DFT results

Compound & System & Theory & Remark & Result \\
\hline
freestanding Hf₀.₅Zr₀.₅O₂ membrane with (100) faces and 6 cation layers, derived from the polar oIII polymorph (Pca2_1) & P ∥ c, alternating Hf/Zr planes, 1×2 supercell, unpassivated, 2 In_Hf + 1 V_O per 51 Å² cell, dopants in the subsurface cation layer of the face with the lower pre-doping vacuum level & r2SCAN+rVV10 & this method missed its lab check; the doped film is only metastable with the dopants in the middle; includes a rearrangement of a face with the dopants in the middle & segregation energy per In atom from the film center, negative if favored -0.092 eV per In \\
isolated Pd atom on a single MoSe₂ layer & - & rev-vdW-DF2 & the same calculation in r2SCAN+rVV10 missed its lab check on metal adatoms & Eb of the adatom relative to the free atom (negative = bound) -2.169 eV \\
amorphous In-Ga oxide (In:Ga = 3:1) & O atom (bonded to 4 In; to 5 In without the defect; 2.74 Å from the defect) at an O vacancy holding one H (charge +1; as H on metal; the missing O was bonded to 3 In and 1 Ga; nearest metals Ga at 1.8 Å, In at 2.2 Å, In at 2.3 Å, In at 2.8 Å and Ga at 3.4 Å) & LAK on r2SCAN geometries & such values missed their lab check; a learned potential made the glass & nuclear quadrupole coupling constant C_Q of ¹⁷O -1.83 MHz \\
amorphous In-Ga mixed oxide with a molar In-to-Ga ratio of 2:1 & H atom (neighbours Ga at 1.61 Å (which has 3 O), In at 2.09 Å (5 O); nearest O at 2.52 and 2.66 Å) at an O vacancy holding one H (charge +1; as H on metal; the missing O was bonded to 2 In and 1 Ga; nearest metals Ga at 1.9 Å, In at 2.3 Å, In at 2.6 Å, In at 3.2 Å and In at 3.4 Å) & LAK on r2SCAN geometries & such values missed their lab check, which had only other elements; a learned potential made the glass & ²H quadrupolar coupling constant (C_Q) 0.075 MHz; quadrupole asymmetry parameter η 0.23 \\
formation of SiH₂F(OSiH₃) and H₂SO₄ from SiH₂F(SiH₃) and S(O)₂(OH)(OOH) in aqueous solution & non-ionized species at 1 mol·L⁻¹ in pure water, solvent not modeled explicitly & ωB97M-V/C-PCM//B3LYP-D4 & checked against only a few measurements & reaction free energy at 25 °C -559.5 kJ mol⁻¹ \\
clean α-Al₂O₃(0001) & Cl atom (bonded to W, and to Al of the surface; one of 2 alike) of intact adsorbed WOCl4, coverage 0.73 × 10¹⁴ cm⁻² & PBEsol ΔSCF on r2SCAN+rVV10 geometries & not checked against measurements; partly dissociated, with a bond stretched by over 18%; at best metastable, as a reacted form is lower; a bond of the surface opens & Cl 2p3/2 core-electron binding energy shift (ΔCEBE) relative to Cl bound to W in an isolated WOCl₄ molecule -1.33 eV \\
the reaction AlH(CH3)2* → AlH(CH3)* + CH3* on Al/Ni-terminated NiAl(110) precovered with 3.2 CH2CHCH2 per nm² & 0.94 nm² cell & RPBE//rev-vdW-DF2 & the saddle has no imaginary mode on a rigid slab & forward barrier Ea,fwd, referenced to the adsorbed reactant 0.48 eV; reverse barrier height, Eb,rev, from products at infinite separation on the surface 0.48 eV; Ea,app (from the gas-phase reactant) 0.03 eV; ΔETS relative to the clean surface (gas-phase reference for both) 0.57 eV \\
the reaction MoCl4* → MoCl3* + Cl* on Si-terminated tetragonal MoSi2(112) precovered with 6.5 CH3 per nm² & 1.24 nm² cell & RPBE//rev-vdW-DF2 & the layer has a lower arrangement that the search missed; the surface itself rearranges; the layer rearranges into a higher form than its reference, and a lower one may exist; may include a further rebuilding of the surface & Ea,app (from the gas-phase reactant) 2.46 eV; ΔETS relative to the clean surface (gas-phase reference for both) 3.68 eV \\